First-principles data

the reaction Rh(MeCp)(chd)* → Rh(chd)* + (MeCp)* on Rh(111) precovered with 7.6 CO per nm² (1.57 nm² cell, chd: 1,3-cyclohexadiene) was studied in r2SCAN+rVV10//rev-vdW-DF2 (remark: the same calculation in rev-vdW-DF2 missed its lab check on clean surfaces' barriers; the saddle is mainly another motion than the bond's breaking; the slab's lower magnetic state isn't used), where its ETS − EIS, with the adsorbed reactant as initial state equals 0.32 eV.